| crystal | space group | functional | remark | result | measured |
|---|---|---|---|---|---|
| Zr2PbC | P63/mmc | DFT-r2SCAN | - | ρ 8.92 g/cm^3; ΔE vs. competing phases -37 meV atom⁻¹; cohesive energy 6.24 eV/atom; electronic density of states at the Fermi level N(E$_F$) 0.41 per eV per atom | density 9.2 g/cm³ (M2AX (211 MAX phase), theoretical density from lattice parameters) |
| (100)-oriented Mn$_2$Co$_2$Ni$_2$SnGe surface | Amm2 | DFT-r2SCAN | - | γ$_{surf}$ 1.5 J m-2 | - |
| TmIrGa | Pnma | DFT-r2SCAN | - | cell volume per atom 18 Å3/atom | - |
| Co$_{15}$Ge$_2$Si$_3$ | P4/mmm | DFT-r2SCAN | the magnetic order is undecided | largest local moment 2.16 Bohr magnetons; saturation magnetization 1.32 T; absolute spin polarisation at the Fermi level 50 %; E(lowest non-FM order) − E(FM) 55 meV per magnetic atom | - |
| P15S2 | P-1 | r²SCAN+rVV10 | - | ΔH$_f$ 0.0 eV/atom | - |
| (301)-oriented Pd$_4$Pt$_4$Bi surface | I4/mmm | r²SCAN+rVV10 | - | WF 5.2 eV | - |
| (212)-oriented TiCoRh$_2$ surface | P4/mmm | DFT-r2SCAN | - | WF 4.5 eV | - |
| CaLaGaO$_4$ | Pnma | DFT-r2SCAN | - | bulk modulus B$_0$ 115 GPa | - |
| WIr | P2/m | DFT-r2SCAN | - | net magnetization 0.0 Bohr magnetons per atom | - |
| Ho$_2$Zn$_6$Si$_3$ | P$\bar{6}$2m | DFT-r2SCAN | 4f moments left out | net magnetization 0.0 Bohr magnetons per atom | - |
| gamma-TiAl | P4/mmm | DFT-r2SCAN | - | shear modulus G 77 GPa; modulus of elasticity 189 GPa | TiAl (γ, P4/mmm): shear modulus 70.1 GPa, Young's modulus 170 GPa (298 K, approximate) |
| NiTi(BO3)2 | R-3 | r²SCAN+U | - | largest local moment 1.73 Bohr magnetons; saturation magnetization 0.00 T; E(lowest non-FM order) − E(FM) -2 meV per magnetic atom | - |